NiSi$_{2}$ in Fm-3m, Na dopant on a Ni site, element-rich limits at μ$_{i}$ = μ$_{i}$(pure element) or where a vacancy formation energy reaches zero, other compounds neglected by PBEsol on r2SCAN geometries (remark: not checked against measurements) -> heat of solution of bulk sodium at the Ni-rich limit 6.15 eV, heat of solution of bulk sodium at the Si-rich limit 4.80 eV
ZrSi$_{2}$ in Cmcm, La dopant on a Zr site, element-rich limits at μ$_{i}$ = μ$_{i}$(pure element) or where a vacancy formation energy reaches zero, other compounds neglected by r²SCAN (remark: not checked against measurements) -> heat of solution of bulk lanthanum at the Zr-rich limit 1.43 eV, heat of solution of bulk lanthanum at the Si-rich limit -0.15 eV
Nb$_{4}$N$_{3}$ in I4/mmm, B interstitial defect, energetically favored site, boron surrounded by 6 Nb, supplied by B$_{2}$H$_{6}$ decomposition giving off H$_{2}$ by PBEsol on rescaled r2SCAN geometries (remark: not checked against measurements) -> E$_{sol}$ (no ZPE) -0.91 eV, heat of solution with the ZPE correction calculated in r2SCAN -1.22 eV
MoSi2 in I4/mmm, Be on Si's site by PBEsol on r2SCAN geometries (remark: not checked against measurements; may not be converged with the cell's size) -> solution energy of Be relative to bulk Be and bulk Si 0.66 eV
amorphous TiO2, one N2 molecule, at one cell's lowest site, centred 2.51 Å from the nearest atom of the undisturbed glass, closest contact N to O 2.66 Å by r2SCAN+rVV10 (remark: not checked against measurements; a learned potential made the glass) -> E$_{sol}$ (vs. free gas, < 0 if bound) 0.32 eV, ZPE correction to the solution energy 0.05 eV
Ta4N5 in I4/m, Mg on Ta's site, rich limits set by the pure elements or spontaneous vacancies, ignoring other compounds by optB86b-vdW on r2SCAN geometries (remark: not checked against measurements) -> heat of solution of bulk magnesium at the Ta-rich limit 0.30 eV, heat of solution of bulk magnesium at the N-rich limit -2.25 eV
Y$_{2}$O$_{3}$ (amorphous), one He atom, most stable location in one simulation box, center-to-nearest-atom distance in undisturbed glass: 2.46 Å, shortest contact: He···O 2.59 Å by rev-vdW-DF2 on r2SCAN+rVV10 geometries (remark: not checked against measurements; a learned potential made the glass) -> E$_{sol}$ (vs. free gas, < 0 if bound) 0.17 eV
Mo$_{2}$N in I4$_{1}$/amd, Cr interstitial defect by optB86b-vdW on r2SCAN geometries (remark: not checked against measurements; the host's order may not be its lowest; the perfect host can distort, which makes this less sure) -> dissolution energy of Cr, referenced to bulk Cr 4.40 eV
NbSi$_{2}$ in P6$_{2}$22, Pd dopant on a Nb site by r²SCAN (remark: not checked against measurements) -> solution energy of Pd relative to bulk Pd and bulk Nb 2.12 eV
ZrB$_{2}$ in P6/mmm, Cd dopant on a B site by PBEsol on r2SCAN geometries (remark: not checked against measurements; may not be converged with the cell's size) -> solution energy of Cd relative to bulk Cd and bulk B 6.25 eV
IrAl in Pm-3m, Au dopant on an Al site by optB86b-vdW on r2SCAN geometries (remark: not checked against measurements; may not be converged with the cell's size) -> solution energy of Au relative to bulk Au and bulk Al 2.72 eV
Ir interstitial in a-GeO$_{2}$, charge 0 e, most stable site in each amorphous cell, cell-averaged by PBEsol on r2SCAN geometries (remark: not checked against measurements; a learned potential made the glass) -> E$_{sol}$ (ref. bulk Ir) 3.04 eV, insertion energy relative to an isolated Ir atom -5.33 eV
AuAl$_{2}$ in Fm-3m, Ir dopant on an Au site by r²SCAN (remark: not checked against measurements) -> solution energy of Ir relative to bulk Ir and bulk Au -1.11 eV
Ge interstitial in a-NbN, relaxed from the largest voids, site-averaged by r²SCAN (remark: not checked against measurements; a learned potential made the glass; the glass settled further at some sites) -> E$_{sol}$ (ref. bulk Ge) 1.28 eV
W$_{2}$C in P-31m, Au dopant on a C site, most stable of the symmetry-inequivalent sites, chemical-potential limits from the pure elements or the onset of spontaneous vacancies, other compounds neglected by optB86b-vdW on r2SCAN geometries (remark: not checked against measurements) -> heat of solution of bulk gold at the W-rich limit 5.66 eV, heat of solution of bulk gold at the C-rich limit 5.82 eV
RhSi in Pnma, Os dopant on a Rh site by PBEsol on r2SCAN geometries (remark: not checked against measurements) -> solution energy of Os relative to bulk Os and bulk Rh 1.06 eV
La interstitial in a-Na$_{2}$Si$_{2}$O$_{5}$, total charge +1, E$_{F}$ halfway between the band edges, sample mean over cells with the metal at each cell's lowest-energy site by DD-PBE0 on r2SCAN geometries (remark: not checked against measurements; a learned potential made the glass) -> insertion energy relative to an isolated La atom -6.86 eV
PtAl$_{2}$ in Fm-3m, Ni dopant on an Al site by optB86b-vdW on r2SCAN geometries (remark: not checked against measurements) -> solution energy of Ni relative to bulk Ni and bulk Al 1.39 eV
Ag interstitial in a-Zr$_{2}$Al$_{2}$O$_{7}$, total charge -1, E$_{F}$ halfway between the band edges, sample mean over cells with the metal at each cell's lowest-energy site by DD-PBE0 on r2SCAN geometries (remark: not checked against measurements; a learned potential made the glass; charge or spin leaves the guest in some cells) -> insertion energy relative to an isolated Ag atom 2.28 eV
MoP in P-6m2, Si on P's site by PBEsol on r2SCAN geometries (remark: not checked against measurements) -> solution energy of Si relative to bulk Si and bulk P 0.73 eV
Ta$_{4}$N$_{3}$ in I4/mmm, Ni dopant on a N site, B1-derived structure with ordered vacancies, energetically preferred inequivalent site by PBEsol on r2SCAN geometries (remark: not checked against measurements) -> solution energy of Ni relative to bulk Ni and N$_{2}$ 4.95 eV
Ti2AlN in P63/mmc, Cd on N's site by PBEsol on r2SCAN geometries (remark: not checked against measurements) -> solution energy of Cd relative to bulk Cd and N$_{2}$ 10.61 eV
silicon-rich hydrogenated amorphous silicon nitride (SiN:H) with 13% H (modelled as Si52N56H16), one HF molecule, at one cell's lowest site, centred 1.1 Å from the nearest atom of the undisturbed glass, closest contact H to N 1.57 Å by PBE0-D3(BJ) on r2SCAN+rVV10 geometries (remark: not checked against measurements; the glass is a bond-switching model; for the intact gas, which may also react with the glass) -> E$_{sol}$ (vs. free gas, < 0 if bound) -0.54 eV
Ta2C in P-3m1, La on Ta's site, rich limits set by the pure elements or spontaneous vacancies, ignoring other compounds by r²SCAN (remark: not checked against measurements) -> heat of solution of bulk lanthanum at the Ta-rich limit 4.81 eV, heat of solution of bulk lanthanum at the C-rich limit 3.71 eV